Relaxed structures from a DFT study of Mg on Ga's site next to Sn on Ga's site in GaAs (F-43m)

They can include metastable forms and reference structures, such as a clean host or a free molecule. Learned potentials proposed many of the starting structures, and made any amorphous part.

A periodic cell (As128Ga126MgSn), relaxed in HSE06:
256
Lattice="-11.3671 11.3671 11.3671 11.3671 -11.3671 11.3671 11.3671 11.3671 -11.3671" pbc="T T T"
As 9.95 9.95 -7.115
Ga 5.683 5.683 -5.681
Ga 8.529 8.529 -5.7
As 9.968 7.104 -4.298
As 7.104 9.968 -4.298
Ga 8.56 5.674 -2.892
Ga 11.405 8.503 -2.884
Ga 5.674 8.561 -2.892
Ga 8.503 11.405 -2.884
Ga 17.052 2.846 -2.836
Ga 14.215 5.677 -2.85
Ga 5.677 14.215 -2.85
Ga 2.845 17.053 -2.836
As 7.065 7.066 -1.552
As 4.204 4.205 -1.478
As 10.038 10.039 -1.501
As 7.101 1.429 -1.419
As 12.786 1.418 -1.42
As 18.472 1.421 -1.42
As 9.934 4.25 -1.421
As 15.63 4.263 -1.418
As 1.428 7.101 -1.419
As 12.796 7.102 -1.423
As 4.25 9.935 -1.421
As 1.418 12.787 -1.42
As 7.101 12.797 -1.423
As 4.263 15.63 -1.418
As 1.42 18.472 -1.42
Ga 5.682 0.008 0.001
Ga 2.826 2.827 -0.033
Ga 8.534 2.817 0.034
Ga 14.213 2.832 -0.002
Mg 5.643 5.644 0.035
Ga 11.392 5.645 -0.027
Ga 0.008 5.682 0.002
Ga 2.817 8.534 0.034
Sn 8.527 8.527 -0.027
Ga 5.645 11.392 -0.027
Ga 2.832 14.214 -0.002
As 1.422 -1.419 1.419
As 7.104 -1.418 1.42
As -1.419 1.422 1.419
As 4.262 1.431 1.418
As 9.968 1.393 1.424
As 15.632 1.417 1.421
As 12.796 4.249 1.426
As 1.431 4.263 1.417
As -1.418 7.104 1.42
As 15.631 7.1 1.419
As 1.393 9.968 1.424
As 4.248 12.796 1.426
As 1.416 15.632 1.421
As 7.1 15.631 1.419
As 7.154 4.202 1.472
As 10.011 7.022 1.498
As 4.201 7.155 1.473
As 7.022 10.011 1.498
Ga 5.687 -2.84 2.839
Ga 17.051 -2.841 2.841
Ga 2.848 0.007 2.832
Ga 8.527 -0.006 2.848
Ga 14.21 -0.004 2.841
Ga 19.893 0.004 2.834
Ga 0.007 2.849 2.832
Ga 11.368 2.828 2.847
Ga 17.05 2.848 2.833
Ga -2.84 5.687 2.839
Ga 14.212 5.681 2.841
Ga -0.006 8.528 2.848
Ga 2.827 11.368 2.847
Ga -0.004 14.21 2.841
Ga 5.681 14.212 2.841
Ga -2.842 17.051 2.841
Ga 2.848 17.051 2.833
Ga 0.004 19.893 2.834
Ga 5.709 2.823 2.857
Ga 8.508 5.61 2.894
Ga 2.823 5.709 2.857
Ga 5.61 8.509 2.895
Ga 11.394 8.542 2.871
Ga 8.542 11.394 2.871
As 18.472 1.431 4.25
As 1.431 18.472 4.25
As 7.104 -4.262 4.262
As 4.267 -1.418 4.257
As 9.948 -1.427 4.266
As 15.628 -1.423 4.261
As 1.425 1.425 4.256
As 7.106 1.396 4.286
As 12.793 1.414 4.267
As 9.974 4.245 4.3
As -1.419 4.267 4.257
As 4.262 4.262 4.252
As 15.63 4.262 4.263
As -4.262 7.104 4.262
As 1.396 7.106 4.286
As 7.099 7.1 4.265
As 12.797 7.097 4.274
As -1.428 9.949 4.266
As 9.943 9.943 4.272
As 4.245 9.975 4.3
As 1.414 12.793 4.267
As 7.097 12.798 4.274
As -1.424 15.628 4.261
As 4.261 15.63 4.263
Ga 2.854 -2.843 5.67
Ga 8.527 -2.846 5.687
Ga 14.206 -2.847 5.682
Ga 0.004 0.004 5.67
Ga 5.686 -0.015 5.696
Ga 11.368 -0.006 5.687
Ga 17.045 0.019 5.661
Ga 2.847 2.847 5.676
Ga 8.525 2.826 5.695
Ga 14.208 2.841 5.684
Ga -2.844 2.854 5.67
Ga -0.016 5.687 5.696
Ga 5.674 5.675 5.683
Ga 11.378 5.68 5.705
Ga -2.846 8.527 5.687
Ga 2.826 8.526 5.695
Ga 8.516 8.516 5.689
Ga -0.006 11.368 5.687
Ga 5.679 11.379 5.705
Ga -2.847 14.206 5.682
Ga 2.841 14.209 5.684
Ga 0.018 17.045 5.661
As 7.104 -7.101 7.108
As 4.265 -4.263 7.102
As 9.947 -4.264 7.106
As 15.616 -4.271 7.101
As 1.437 -1.413 7.087
As 7.106 -1.431 7.114
As 12.788 -1.426 7.106
As -1.413 1.438 7.087
As 4.264 1.422 7.101
As 9.949 1.412 7.114
As 15.627 1.42 7.103
As -4.264 4.265 7.102
As 1.422 4.265 7.101
As 7.103 4.259 7.104
As 12.797 4.26 7.116
As -7.101 7.104 7.108
As -1.432 7.106 7.114
As 4.259 7.104 7.104
As 9.945 7.102 7.107
As -4.264 9.948 7.106
As 1.412 9.95 7.114
As 7.102 9.945 7.108
As 12.785 9.941 7.104
As -1.426 12.788 7.106
As 4.26 12.798 7.117
As 9.94 12.786 7.104
As -4.271 15.617 7.101
As 1.42 15.628 7.103
Ga 8.53 -5.684 8.528
Ga 14.191 -5.717 8.516
Ga 5.687 -2.85 8.53
Ga 11.372 -2.85 8.533
Ga 2.852 0.003 8.523
Ga 8.526 -0.007 8.531
Ga 14.205 -0.002 8.525
Ga 5.684 2.84 8.525
Ga 11.367 2.84 8.529
Ga 0.002 2.852 8.523
Ga -2.85 5.687 8.53
Ga 2.84 5.685 8.525
Ga 8.522 5.679 8.525
Ga -5.685 8.53 8.528
Ga -0.007 8.526 8.531
Ga 5.679 8.522 8.525
Ga 11.364 8.523 8.527
Ga -2.85 11.373 8.533
Ga 2.839 11.367 8.529
Ga 8.523 11.364 8.527
Ga -5.718 14.191 8.516
Ga -0.003 14.206 8.525
As 9.949 -7.105 9.947
As 7.107 -4.266 9.949
As 4.266 -1.421 9.945
As 9.947 -1.424 9.948
As 1.439 1.44 9.94
As 7.104 1.42 9.946
As -1.422 4.266 9.945
As 4.267 4.267 9.943
As 9.944 4.262 9.946
As -4.266 7.108 9.949
As 1.42 7.104 9.946
As 7.101 7.101 9.945
As -7.105 9.95 9.947
As -1.424 9.947 9.948
As 4.262 9.945 9.946
As 9.936 9.936 9.946
Ga 8.529 -8.525 11.365
Ga 5.686 -5.685 11.365
Ga 2.851 -2.843 11.365
Ga 8.528 -2.843 11.369
Ga 0.044 0.044 11.389
Ga 5.686 0 11.369
Ga 11.35 0.012 11.369
Ga 8.518 2.847 11.367
Ga -2.844 2.851 11.365
Ga 2.854 2.854 11.37
Ga -5.686 5.687 11.365
Ga 0 5.686 11.369
Ga 5.684 5.684 11.368
Ga 11.364 5.685 11.365
Ga -8.525 8.529 11.365
Ga -2.844 8.529 11.369
Ga 2.846 8.519 11.367
Ga 8.519 8.519 11.366
Ga 0.012 11.351 11.369
Ga 5.685 11.364 11.365
Ga 11.353 11.354 11.364
As 7.107 -7.102 12.785
As 1.43 -1.422 12.788
As 7.105 -1.423 12.787
As -1.422 1.431 12.788
As 4.265 1.422 12.788
As 9.935 1.43 12.789
As 1.422 4.265 12.788
As 7.101 4.265 12.79
As -7.102 7.107 12.785
As -1.423 7.105 12.787
As 4.264 7.101 12.789
As 9.945 7.104 12.787
As 1.429 9.935 12.789
As 7.104 9.945 12.787
Ga 5.686 -2.846 14.204
Ga 2.848 0.004 14.213
Ga 8.522 0.001 14.209
Ga 0.003 2.849 14.213
Ga 5.683 2.843 14.212
Ga -2.847 5.686 14.204
Ga 2.843 5.684 14.212
Ga 0 8.523 14.209
As 4.263 -1.431 15.622
As 1.418 1.419 15.627
As 7.102 1.417 15.628
As -1.432 4.263 15.622
As 4.261 4.261 15.632
As 1.417 7.102 15.628
As 7.103 7.103 15.628
Ga 5.682 -5.681 17.049
Ga 5.681 -0.013 17.04
Ga -5.681 5.683 17.049
Ga -0.013 5.682 17.04
Ga 2.847 -2.842 17.056
Ga 0.002 0.002 17.056
Ga -2.842 2.848 17.056
Ga 2.839 2.839 17.052
As 4.259 1.397 18.449
As 1.396 4.259 18.449
Ga 2.837 -0.002 19.89
Ga -0.002 2.838 19.891
As 1.396 1.397 21.311

A periodic cell (As128Ga126MgSn), relaxed in DD-r2SCAN (8.6% exact exchange):
256
Lattice="-11.3151 11.3151 11.3151 11.3151 -11.3151 11.3151 11.3151 11.3151 -11.3151" pbc="T T T"
As 9.904 9.905 -7.082
Ga 5.656 5.657 -5.655
Ga 8.49 8.491 -5.674
As 9.923 7.072 -4.279
As 7.071 9.924 -4.279
Ga 8.521 5.647 -2.881
Ga 5.646 8.522 -2.881
Ga 11.354 8.465 -2.872
Ga 8.464 11.355 -2.872
Ga 16.974 2.834 -2.823
Ga 14.149 5.652 -2.836
Ga 5.651 14.15 -2.836
Ga 2.833 16.975 -2.823
As 7.031 7.032 -1.55
As 4.183 4.184 -1.473
As 9.996 9.997 -1.497
As 7.068 1.423 -1.413
As 12.727 1.412 -1.413
As 18.387 1.415 -1.413
As 9.889 4.232 -1.414
As 15.558 4.244 -1.411
As 1.422 7.069 -1.413
As 12.737 7.07 -1.417
As 4.231 9.89 -1.414
As 1.411 12.728 -1.413
As 7.069 12.738 -1.417
As 4.243 15.559 -1.411
As 1.414 18.388 -1.413
Ga 5.655 0.009 0.001
Ga 2.812 2.813 -0.033
Ga 8.495 2.805 0.034
Ga 14.149 2.819 -0.002
Mg 5.616 5.617 0.034
Ga 11.341 5.618 -0.026
Ga 0.008 5.656 0.001
Ga 2.804 8.496 0.034
Sn 8.487 8.488 -0.027
Ga 5.617 11.342 -0.026
Ga 2.818 14.15 -0.002
As 1.415 -1.412 1.412
As 7.071 -1.411 1.414
As 18.386 -1.415 1.413
As -1.413 1.416 1.412
As 4.243 1.425 1.411
As 9.923 1.387 1.418
As 15.561 1.41 1.414
As 1.424 4.243 1.411
As 12.738 4.228 1.42
As -1.412 7.072 1.414
As 15.559 7.068 1.412
As 1.386 9.924 1.418
As 4.228 12.739 1.42
As 1.41 15.562 1.414
As 7.067 15.56 1.412
As 7.123 4.182 1.467
As 9.968 6.987 1.495
As 4.181 7.124 1.467
As 6.986 9.969 1.495
Ga 5.661 -2.826 2.826
Ga 16.972 -2.828 2.828
Ga 2.835 0.007 2.819
Ga 8.488 -0.006 2.835
Ga 14.145 -0.004 2.828
Ga 19.801 0.005 2.821
Ga 0.007 2.836 2.819
Ga 5.683 2.81 2.844
Ga 11.316 2.815 2.834
Ga 16.972 2.835 2.82
Ga -2.827 5.662 2.826
Ga 2.809 5.684 2.844
Ga 14.147 5.655 2.828
Ga -0.006 8.489 2.835
Ga 2.814 11.317 2.834
Ga -0.005 14.146 2.828
Ga 5.654 14.148 2.828
Ga -2.829 16.973 2.828
Ga 2.835 16.973 2.82
Ga 0.004 19.802 2.821
Ga 8.471 5.583 2.883
Ga 5.583 8.472 2.883
Ga 11.343 8.503 2.859
Ga 8.502 11.344 2.859
As 7.071 -4.242 4.242
As 4.247 -1.411 4.237
As 9.902 -1.42 4.247
As 15.556 -1.416 4.241
As 1.418 1.419 4.237
As 12.734 1.408 4.248
As 18.387 1.425 4.23
As -1.412 4.248 4.237
As 4.242 4.243 4.232
As 15.559 4.242 4.243
As -4.243 7.072 4.242
As 7.067 7.067 4.246
As -1.421 9.903 4.247
As 1.407 12.735 4.248
As -1.417 15.557 4.241
As 4.242 15.56 4.243
As 1.424 18.388 4.23
As 7.073 1.389 4.267
As 9.929 4.225 4.282
As 1.389 7.074 4.267
As 12.74 7.065 4.256
As 4.224 9.93 4.282
As 9.897 9.898 4.253
As 7.064 12.741 4.256
Ga 2.841 -2.83 5.643
Ga 0.004 0.005 5.644
Ga 16.967 0.019 5.635
Ga -2.831 2.842 5.643
Ga 2.834 2.835 5.65
Ga 0.018 16.968 5.635
Ga 5.66 -5.658 5.656
Ga 8.488 -2.833 5.661
Ga 14.14 -2.833 5.655
Ga 5.66 -0.015 5.67
Ga 11.316 -0.006 5.661
Ga 8.486 2.813 5.67
Ga 14.143 2.829 5.658
Ga 5.648 5.649 5.657
Ga -0.016 5.661 5.67
Ga 11.327 5.654 5.68
Ga -2.833 8.489 5.661
Ga 2.812 8.487 5.67
Ga 8.477 8.477 5.663
Ga -0.007 11.317 5.661
Ga 5.653 11.328 5.68
Ga -2.834 14.141 5.655
Ga 2.828 14.144 5.658
As 7.071 -7.068 7.076
As 15.543 -4.251 7.067
As 4.245 -4.243 7.07
As 9.902 -4.244 7.074
As 1.432 -1.406 7.054
As 7.073 -1.425 7.081
As 12.729 -1.419 7.074
As -1.406 1.433 7.054
As 4.245 1.416 7.069
As 9.904 1.405 7.082
As 15.556 1.414 7.071
As -4.244 4.246 7.07
As 1.415 4.246 7.069
As 7.071 4.24 7.072
As 12.739 4.241 7.085
As -7.069 7.072 7.076
As -1.426 7.074 7.081
As 4.239 7.072 7.072
As 9.899 7.07 7.075
As -4.245 9.902 7.074
As 1.405 9.904 7.082
As 7.069 9.9 7.075
As 12.727 9.895 7.072
As -1.42 12.73 7.074
As 4.24 12.74 7.085
As 9.895 12.727 7.072
As -4.252 15.544 7.067
As 1.413 15.557 7.071
Ga 8.491 -5.658 8.489
Ga 14.125 -5.691 8.476
Ga 5.661 -2.837 8.491
Ga 11.32 -2.836 8.494
Ga 2.839 0.003 8.484
Ga 8.486 -0.007 8.492
Ga 14.14 -0.002 8.486
Ga 0.002 2.84 8.484
Ga 5.658 2.827 8.486
Ga 11.314 2.827 8.49
Ga -2.837 5.661 8.491
Ga 2.826 5.659 8.486
Ga 8.483 5.654 8.486
Ga -5.659 8.492 8.489
Ga -0.008 8.487 8.492
Ga 5.653 8.484 8.486
Ga 11.312 8.485 8.488
Ga -2.837 11.321 8.494
Ga 2.826 11.315 8.49
Ga 8.484 11.312 8.488
Ga -5.692 14.126 8.476
Ga -0.003 14.141 8.486
As 9.904 -7.072 9.901
As 7.074 -4.246 9.904
As 4.246 -1.414 9.9
As 9.901 -1.417 9.903
As 1.434 1.435 9.894
As 7.071 1.414 9.901
As -1.415 4.247 9.9
As 4.248 4.249 9.898
As 9.899 4.243 9.901
As -4.247 7.075 9.904
As 1.413 7.072 9.901
As 7.068 7.069 9.899
As -7.073 9.904 9.901
As -1.418 9.902 9.903
As 4.242 9.9 9.901
As 9.89 9.891 9.9
Ga 8.49 -8.486 11.313
Ga 5.66 -5.659 11.313
Ga 2.837 -2.83 11.313
Ga 8.489 -2.83 11.317
Ga 0.045 0.045 11.337
Ga 5.66 0 11.317
Ga 11.298 0.013 11.317
Ga -2.831 2.838 11.313
Ga 2.841 2.842 11.318
Ga 8.479 2.834 11.315
Ga -5.66 5.661 11.313
Ga 0 5.661 11.317
Ga 5.658 5.659 11.316
Ga 11.312 5.66 11.313
Ga -8.487 8.49 11.313
Ga -2.831 8.49 11.317
Ga 2.833 8.48 11.315
Ga 8.479 8.48 11.314
Ga 0.012 11.299 11.317
Ga 5.659 11.313 11.313
Ga 11.301 11.302 11.312
As 7.074 -7.069 12.726
As 1.423 -1.415 12.73
As 7.072 -1.416 12.728
As -1.416 1.424 12.73
As 4.245 1.416 12.729
As 9.889 1.423 12.73
As 1.415 4.246 12.729
As 7.068 4.246 12.731
As -7.07 7.075 12.726
As -1.417 7.073 12.728
As 4.245 7.069 12.731
As 9.899 7.072 12.729
As 1.423 9.89 12.73
Ga 5.659 -2.833 14.139
Ga 2.835 0.004 14.148
Ga 8.483 0.001 14.144
Ga 0.003 2.836 14.148
Ga 5.657 2.83 14.147
Ga -2.834 5.66 14.139
Ga 2.829 5.658 14.147
Ga 0 8.484 14.144
As 4.244 -1.425 15.55
As -1.426 4.244 15.55
As 1.412 1.412 15.555
As 7.069 1.411 15.556
As 4.241 4.242 15.56
As 1.41 7.07 15.556
As 7.07 7.071 15.557
Ga 5.656 -5.655 16.971
Ga 2.835 -2.828 16.979
Ga 0.002 0.002 16.978
Ga 5.655 -0.013 16.961
Ga -2.829 2.836 16.979
Ga 2.825 2.826 16.974
Ga -0.014 5.656 16.961
As 4.239 1.39 18.364
As 1.389 4.24 18.364
Ga 2.824 -0.001 19.799
Ga -0.002 2.825 19.799
As 1.389 1.39 21.213

A periodic cell (As128Ga126MgSn), relaxed in r2SCAN:
256
Lattice="-11.3357 11.3357 11.3357 11.3357 -11.3357 11.3357 11.3357 11.3357 -11.3357" pbc="T T T"
As 9.922 9.923 -7.095
Ga 5.667 5.667 -5.666
Ga 8.505 8.506 -5.685
As 9.941 7.085 -4.287
As 7.084 9.942 -4.287
Ga 8.537 5.658 -2.887
Ga 5.657 8.538 -2.887
Ga 11.375 8.481 -2.878
Ga 8.48 11.376 -2.878
Ga 11.332 2.832 -2.834
Ga 17.005 2.839 -2.828
Ga 14.175 5.662 -2.841
Ga 5.661 14.176 -2.841
Ga 2.838 17.006 -2.828
As 7.041 7.042 -1.554
As 4.191 4.192 -1.475
As 10.016 10.017 -1.502
As 7.081 1.426 -1.415
As 12.75 1.415 -1.416
As 18.421 1.417 -1.416
As 9.907 4.239 -1.417
As 15.586 4.252 -1.414
As 1.425 7.082 -1.415
As 12.76 7.082 -1.419
As 4.238 9.907 -1.417
As 1.414 12.751 -1.416
As 7.082 12.761 -1.419
As 4.251 15.587 -1.414
As 1.416 18.422 -1.416
Ga 5.666 0.009 0.001
Ga 2.817 2.818 -0.033
Ga 8.511 2.81 0.035
Ga 14.175 2.824 -0.002
Mg 5.627 5.628 0.034
Ga 11.362 5.628 -0.026
Ga 0.008 5.667 0.001
Ga 2.809 8.512 0.035
Sn 8.503 8.503 -0.027
Ga 5.627 11.362 -0.026
Ga 2.823 14.176 -0.002
As 1.418 -1.415 1.415
As 7.084 -1.413 1.416
As 18.42 -1.418 1.416
As -1.415 1.418 1.415
As 4.251 1.428 1.413
As 9.941 1.389 1.42
As 15.589 1.413 1.417
As 12.761 4.236 1.423
As 1.427 4.251 1.413
As -1.414 7.085 1.416
As 15.588 7.081 1.415
As 1.388 9.942 1.42
As 4.235 12.762 1.423
As 1.412 15.59 1.417
As 7.08 15.588 1.415
As 7.135 4.19 1.469
As 9.988 6.997 1.5
As 4.19 7.136 1.469
As 6.997 9.989 1.5
Ga 5.671 -2.831 2.831
Ga 17.003 -2.833 2.833
Ga 2.841 0.008 2.824
Ga 8.504 -0.006 2.84
Ga 14.171 -0.004 2.833
Ga 19.837 0.005 2.826
Ga 0.007 2.842 2.824
Ga 5.694 2.815 2.849
Ga 11.337 2.82 2.839
Ga 17.003 2.841 2.825
Ga -2.832 5.672 2.831
Ga 2.814 5.695 2.849
Ga 14.173 5.665 2.833
Ga -0.007 8.505 2.84
Ga 2.819 11.337 2.839
Ga -0.005 14.171 2.833
Ga 5.664 14.174 2.833
Ga -2.834 17.004 2.833
Ga 2.84 17.004 2.825
Ga 0.004 19.838 2.826
Ga 8.486 5.592 2.889
Ga 5.592 8.487 2.889
Ga 11.364 8.518 2.865
Ga 8.518 11.364 2.865
As 4.255 -1.414 4.245
As 15.584 -1.419 4.249
As 1.421 1.422 4.244
As 18.421 1.428 4.238
As -1.415 4.256 4.245
As 4.25 4.251 4.24
As -1.42 15.585 4.249
As 1.427 18.422 4.238
As 7.084 -4.25 4.25
As 9.921 -1.423 4.254
As 7.086 1.392 4.274
As 12.757 1.41 4.255
As 9.948 4.232 4.291
As 15.587 4.25 4.251
As -4.251 7.085 4.25
As 1.391 7.087 4.274
As 7.079 7.08 4.253
As 12.763 7.078 4.264
As -1.424 9.921 4.254
As 4.231 9.948 4.291
As 9.915 9.916 4.261
As 1.409 12.758 4.255
As 7.077 12.764 4.264
As 4.249 15.588 4.251
Ga 16.998 0.019 5.645
Ga 0.018 16.999 5.645
Ga 5.67 -5.668 5.666
Ga 2.846 -2.836 5.653
Ga 8.503 -2.838 5.672
Ga 14.166 -2.838 5.665
Ga 0.004 0.005 5.654
Ga 5.671 -0.015 5.681
Ga 11.336 -0.006 5.672
Ga -2.836 2.847 5.653
Ga 2.839 2.84 5.66
Ga 8.501 2.817 5.681
Ga 14.169 2.834 5.669
Ga -0.016 5.672 5.681
Ga 5.658 5.659 5.667
Ga 11.348 5.664 5.69
Ga -2.839 8.504 5.672
Ga 2.817 8.502 5.681
Ga 8.492 8.493 5.673
Ga -0.007 11.337 5.672
Ga 5.663 11.349 5.69
Ga -2.839 14.166 5.665
Ga 2.833 14.17 5.669
As 7.084 -7.08 7.089
As 4.253 -4.251 7.083
As 9.92 -4.252 7.086
As 15.571 -4.259 7.08
As 1.435 -1.408 7.066
As 7.086 -1.428 7.094
As 12.752 -1.422 7.087
As -1.409 1.436 7.066
As 4.253 1.419 7.081
As 9.922 1.408 7.095
As 15.584 1.416 7.084
As 7.084 4.248 7.084
As 12.763 4.248 7.098
As -4.252 4.254 7.083
As 1.418 4.254 7.081
As -7.081 7.085 7.089
As -1.428 7.087 7.094
As 4.247 7.084 7.084
As 9.917 7.083 7.088
As -4.253 9.921 7.086
As 1.407 9.922 7.095
As 7.082 9.918 7.088
As 12.75 9.914 7.085
As -1.423 12.753 7.087
As 4.247 12.764 7.098
As 9.913 12.751 7.085
As -4.26 15.572 7.08
As 1.415 15.585 7.084
Ga 8.506 -5.668 8.505
Ga 14.151 -5.702 8.491
Ga 5.671 -2.842 8.506
Ga 11.341 -2.842 8.509
Ga 2.844 0.003 8.499
Ga 8.502 -0.007 8.508
Ga 14.166 -0.002 8.502
Ga 0.002 2.845 8.499
Ga 5.668 2.832 8.501
Ga 11.335 2.832 8.505
Ga -2.843 5.672 8.506
Ga 2.832 5.669 8.501
Ga 8.498 5.664 8.502
Ga -5.669 8.507 8.505
Ga -0.008 8.503 8.508
Ga 5.663 8.499 8.502
Ga 11.332 8.5 8.503
Ga -2.842 11.342 8.509
Ga 2.831 11.336 8.505
Ga 8.499 11.333 8.503
Ga -5.703 14.152 8.492
As 9.922 -7.085 9.919
As 7.087 -4.254 9.922
As 4.254 -1.417 9.918
As 9.92 -1.42 9.921
As 1.437 1.438 9.912
As 7.084 1.416 9.919
As -1.418 4.255 9.918
As 4.256 4.257 9.916
As 9.917 4.251 9.919
As -4.254 7.088 9.922
As 1.415 7.085 9.919
As 7.081 7.082 9.917
As -7.086 9.923 9.919
As -1.421 9.92 9.921
As 4.25 9.917 9.919
As 9.908 9.909 9.918
Ga 8.505 -8.501 11.333
Ga 5.67 -5.669 11.334
Ga 2.843 -2.835 11.333
Ga 8.505 -2.835 11.338
Ga 5.67 0 11.337
Ga 11.318 0.013 11.338
Ga -2.836 2.844 11.333
Ga 2.847 2.848 11.339
Ga 8.495 2.839 11.336
Ga -5.67 5.671 11.334
Ga -0.001 5.671 11.337
Ga 5.668 5.669 11.337
Ga 11.332 5.67 11.334
Ga -8.502 8.506 11.333
Ga -2.836 8.506 11.338
Ga 2.838 8.495 11.336
Ga 8.495 8.496 11.335
Ga 0.012 11.319 11.338
Ga 5.669 11.333 11.334
Ga 11.321 11.322 11.333
Ga 0.045 0.046 11.357
As 7.087 -7.082 12.749
As -7.083 7.088 12.749
As 1.426 -1.418 12.753
As 7.085 -1.419 12.751
As -1.418 1.427 12.753
As 4.253 1.419 12.753
As 9.907 1.426 12.753
As 1.418 4.254 12.753
As 7.081 4.254 12.754
As -1.42 7.086 12.751
As 4.253 7.082 12.754
As 9.917 7.085 12.752
As 1.425 9.908 12.753
Ga 5.67 -2.839 14.165
Ga 2.84 0.004 14.174
Ga 8.498 0.001 14.169
Ga 0.003 2.841 14.174
Ga 5.667 2.835 14.173
Ga -2.839 5.671 14.165
Ga 2.834 5.668 14.173
Ga 0 8.499 14.169
As 4.251 -1.427 15.578
As 1.414 1.415 15.584
As 7.082 1.413 15.584
As 4.249 4.249 15.588
As -1.428 4.252 15.578
As 1.412 7.083 15.584
As 7.083 7.084 15.585
Ga 5.667 -5.665 17.002
Ga 2.84 -2.834 17.01
Ga 0.001 0.002 17.009
Ga 5.665 -0.013 16.992
Ga -2.834 2.841 17.01
Ga 2.83 2.831 17.005
Ga -0.014 5.666 16.992
As 4.247 1.392 18.397
As 1.391 4.248 18.397
Ga 2.829 -0.002 19.835
Ga -0.002 2.83 19.835
As 1.391 1.392 21.252
